Formula, Symmetry, Case, Functional, Remark, Result
CoRhBi, P63/mmc, -, r2SCAN+rVV10, -, largest local moment 1.20 μ_B; magnetization 0.00 T; abs((N_↑ − N_↓)/(N_↑ + N_↓)) at EF 0.00 %; energy of the lowest non-ferromagnetic order relative to the ferromagnetic state -22 meV per magnetic atom
tetragonal Cr1 Pt1, P4/mmm, (001) face, GGA-PBEsol, -, surface energy γ 1.82 J/m^2
WMnB, Cmcm, -, r2SCAN meta-GGA, -, mean atomic volume 11.5 Å³/atom
tetragonal As1 Cu2 S4 Tl1, I-42m, -, r2SCAN+rVV10, -, mean atomic volume 20.7 Å³/atom
orthorhombic C1 Hf1 Ta1, Pmn21, -, "the learned potential PET-MAD, at its own relaxed structure and not DFT's", -, "V0 (MLIP-relaxed structure) 14.71 Å³/atom; MLIP formation energy (MLIP-relaxed structures) -0.695 eV atom⁻¹; ML-potential decomposition energy (negative if stable, all structures relaxed with the same potential) 52 meV per atom"
tetragonal Cr4 Ga3 N3 V2, I4mm, -, r2SCAN meta-GGA, -, largest local moment 3.36 μ_B; magnetization 0.00 T; abs((N_↑ − N_↓)/(N_↑ + N_↓)) at EF 0.00 %
triclinic B1 Co1 O6 W1, P-1, -, r2SCAN+U, -, magnetic moment per atom 0.00 Bohr magnetons per atom
monoclinic Br2 Fe2 S1, C2/m, -, r2SCAN meta-GGA, -, magnetic moment per atom 0.00 Bohr magnetons per atom
monoclinic Ca3 Mo1 O5, Cc, -, r2SCAN meta-GGA, the magnetic order is undecided, magnetic moment per atom 0.22 Bohr magnetons per atom
NiC, Cmcm, -, r2SCAN+rVV10, -, mass per unit volume 7.13 g/cm³; E_hull (compound itself excluded from the hull) 793 meV per atom; E_coh per atom 5.52 eV atom⁻¹; N(EF) 0.45 per eV per atom
monoclinic Co1 O4 Pd1 Sr2, P2/m, -, r2SCAN+U, -, mass per unit volume 6.08 g/cm³; E_hull (compound itself excluded from the hull) 59 meV per atom
triclinic Cu2 Ir1 Re2 Rh1 S8, P-1, -, HSE06 hybrid DFT, -, mean atomic volume 17.6 Å³/atom